- diamond-cubic Ge (Fd-3m), Hf migration by the interstitial mechanism, path: the lowest for long-range travel, charge +2: DFT (PBEsol) (remark: the same calculation in r2SCAN missed its lab check) lowest principal value of the migration dipole tensor, P_saddle − ⟨P_ground⟩ with the ground state averaged over its orientations (positive when it dilates the lattice) 4.8 eV, intermediate principal component of the activation elastic dipole, saddle point minus orientation-averaged ground state (positive if it expands the crystal) 5.4 eV, max. principal value of the migration dipole tensor, transition state minus orientational average of the ground state (> 0 for expansion) 5.4 eV
- rutile TiO2 with 2 Ga for Ti and 2 Sb for Ti in 8 formula units, lowest arrangement found, stress-free, space group Cmmm, the ideal rutile cell's axes a ≤ b: DFT (PBEsol) (remark: the same calculation in PBEsol on the r2SCAN+rVV10 structure missed its lab check) a-axis high-frequency permittivity ε_∞ 5.42, high-frequency relative permittivity ε_∞ in the b direction 5.42, clamped-ion dielectric constant in the c direction 6.56